{"formula": "hafnium tantalum arsenide HfTa4As5", "sg": "R3m, No. 160", "xc": "r²SCAN+rVV10", "volume [Å3/atom]": 17.7}
{"formula": "CoBe7 intermetallic", "sg": "Fm-3m, No. 225", "xc": "r²SCAN", "shear modulus [GPa]": 91, "elastic modulus [GPa]": 225}
{"formula": "chromium aluminum germanide Cr3Al2Ge4", "sg": "C2, No. 5", "case": "(201) facet", "xc": "r²SCAN", "E_vac − E_F [eV]": 4.38}
{"formula": "Cr2Co2Rh2Ga7 intermetallic", "sg": "R-3m, No. 166", "xc": "r²SCAN", "formation energy from the elements [eV atom⁻¹]": -0.34}
{"formula": "strontium cadmium antimonide Sr2CdSb2", "sg": "Cmc21, No. 36", "case": "temperature: 600, bands: hse06, carriers: holes, doping: 19", "xc": "perturbation theory (r²SCAN)", "ε_inf specified in the AMSET settings": 9.9}
{"formula": "LaLuO3", "sg": "Pnma", "case": "temperature: 300", "xc": "r²SCAN", "κ_ph ∥ c (300 K, BTE, r2SCAN) [W m⁻¹ K⁻¹]": 2.90}
{"formula": "TiTa5C3N", "sg": "P1", "xc": "r²SCAN", "mass per unit volume [g/cm^3]": 13.32, "decomposition energy (negative if stable) [meV per atom]": 134, "cohesive energy (E_coh) [eV atom⁻¹]": 7.99, "D(E_F) [per eV per atom]": 0.47}
{"formula": "gadolinium lutetium oxide GdLuO3", "sg": "Ibca, No. 73", "xc": "Boltzmann equation in r²SCAN", "relative coherence contribution to the lattice thermal conductivity at 300 K (BTE, r2SCAN) [%]": 5.41, "r2SCAN BTE mode-averaged phonon linewidth normalized by frequency at 300 K [%]": 1.51}
{"formula": "beryllium scandium tantalum oxide Be2ScTaO6", "sg": "R-3, No. 148", "xc": "r²SCAN, quasi-harmonic to first order", "mean linear thermal expansion coefficient at 300 K from r2SCAN [10⁻⁶/K]": 3.7, "mean linear CTE (300–1000 K, r2SCAN) [10⁻⁶/K]": 5.1, "average Grüneisen parameter at 300 K (r2SCAN)": 0.77, "constant-volume thermal pressure coefficient at 300 K from the r2SCAN functional [MPa/K]": 2.13}
{"formula": "GeTaS3", "sg": "Pnma, No. 62", "xc": "r²SCAN", "shear modulus [GPa]": 16, "elastic modulus [GPa]": 38}
{"formula": "Mg2PdCuSnSb", "sg": "R3m, No. 160", "xc": "r²SCAN+rVV10, from the optical spectrum", "Drude plasma frequency [eV]": 6.48}
{"formula": "Ca3Ga2Si3O12", "sg": "Ia-3d", "case": "temperature: 600, mass of: Ga, mass: 27.0", "xc": "Boltzmann equation in r²SCAN, with Ga's mass set to 27", "mean relative phonon linewidth at 600 K (BTE, r2SCAN, one element's mass changed) [%]": 2.48, "r2SCAN BTE 4ph share of heat-carrying phonon scattering at T = 600 K with mass substitution on one element [%]": 7.8, "mean free path above which phonons carry half of the heat at 600 K (Boltzmann transport equation, r²SCAN, altered mass for one element) [nm]": 14.0}
{"formula": "aluminum orthovanadate", "sg": "P-1, No. 2", "xc": "harmonic phonons in HSE06 (as a correction to r²SCAN's)", "average phonon frequency (HSE06) [cm^-1]": 463, "harmonic ZPVE at the HSE06 level [meV per atom]": 86.1, "wavenumber of the softest cell-doubling phonon with the HSE06 hybrid functional (negative when imaginary) [cm^-1]": 65, "maximum phonon frequency (HSE06) [cm^-1]": 1111, "rms vibrational amplitude of vanadium along a single axis at 0 K with the HSE06 hybrid functional [Å]": 0.0356, "HSE06-calculated mean force constant of the vanadium sublattice [N/m]": 851}
{"formula": "copper palladium telluride Cu2PdTe3", "sg": "P63/mmc, No. 194", "xc": "r²SCAN", "total magnetic moment per atom [Bohr magnetons per atom]": 0.00}
{"formula": "Mg2GaWO(OH)5Se2", "sg": "Pm, No. 6", "xc": "r²SCAN+rVV10", "formation energy from the elements [eV atom⁻¹]": -1.60}
{"formula": "Au2In3 intermetallic", "sg": "P63/mmc, No. 194", "xc": "r²SCAN", "K_0 [GPa]": 77}